gaseous SOBr2, name: thionyl bromide by ωB97M-V without VV10//ωB97X-D3(BJ) (remark: not checked against measurements) → mean static electronic polarisability 11.1 Å^3
gaseous In(NCO), name: (isocyanato)indium by ωB97M-V without VV10//ωB97X-D3(BJ) (remark: not checked against measurements) → mean static electronic polarisability 9.57 Å^3
gaseous MoCl3(OtBu), name: (tert-butoxo)trichloromolybdenum by ωB97M-V without VV10//ωB97X-D3(BJ) (remark: not checked against measurements) → mean static electronic polarisability 21.0 Å^3
gaseous Ta(CF3)Cl4, name: tetrachloro(trifluoromethyl)tantalum by ωB97M-V without VV10//ωB97X-D3(BJ) (remark: not checked against measurements) → mean static electronic polarisability 17.3 Å^3
gaseous LuMe, name: methyllutetium by ωB97M-V without VV10//ωB97X-D3(BJ) (remark: not checked against measurements) → mean static electronic polarisability 17.5 Å^3
gaseous Al(MeCp)Me, name: methyl(methylcyclopentadienyl)aluminium by ωB97M-V without VV10//ωB97X-D3(BJ) (remark: not checked against measurements) → mean static electronic polarisability 17.8 Å^3
gaseous WF3Cl2, name: dichlorotrifluorotungsten by ωB97M-V without VV10//ωB97X-D3(BJ) (remark: not checked against measurements) → mean static electronic polarisability 10.6 Å^3
gaseous Ag(PMe3), name: (trimethylphosphine)silver by ωB97M-V without VV10//ωB97X-D3(BJ) (remark: not checked against measurements) → mean static electronic polarisability 21.5 Å^3
gaseous SnCl4(thf), name: tetrachloro(tetrahydrofuran)tin by ωB97M-V without VV10//ωB97X-D3(BJ) (remark: not checked against measurements) → mean static electronic polarisability 21.2 Å^3
gaseous AsBr3, name: arsenic tribromide by ωB97M-V without VV10//ωB97X-D3(BJ) (remark: not checked against measurements) → mean static electronic polarisability 14.8 Å^3
gaseous WI5, name: tungsten pentaiodide by ωB97M-V without VV10//ωB97X-D3(BJ) (remark: not checked against measurements) → mean static electronic polarisability 34.0 Å^3
gaseous Rh(acac)(C2H4), name: (acetylacetonato)(ethylene)rhodium by ωB97M-V without VV10//ωB97X-D3(BJ) (remark: not checked against measurements) → mean static electronic polarisability 19.8 Å^3
gaseous MoO(OEt), name: ethoxooxomolybdenum by ωB97M-V without VV10//ωB97X-D3(BJ) (remark: not checked against measurements) → mean static electronic polarisability 12.0 Å^3
gaseous SiMe3(dmae), name: (2-dimethylaminoethoxy)trimethylsilane by ωB97M-V without VV10//ωB97X-D3(BJ) (remark: not checked against measurements) → mean static electronic polarisability 18.8 Å^3
gaseous GaOBr, name: bromooxogallium by ωB97M-V without VV10//ωB97X-D3(BJ) (remark: not checked against measurements) → mean static electronic polarisability 7.79 Å^3
gaseous GeCl3, name: trichlorogermyl radical by ωB97M-V without VV10//ωB97X-D3(BJ) (remark: not checked against measurements) → mean static electronic polarisability 11.2 Å^3